First-principles data

Li₂RuO₃ in #12
functional: SOGGA11
remark: doubtful: it includes the strain energy of another functional's geometry
formation energy per atom: -1.32 eV/atom

La4Pt2Pd2As3P in C2, -1% biaxial strain in the (001) plane
functional: DFT-r2SCAN
d_max from As to its first coordination shell: 2.528 Å
out-of-plane strain normal to (001): 0.782 %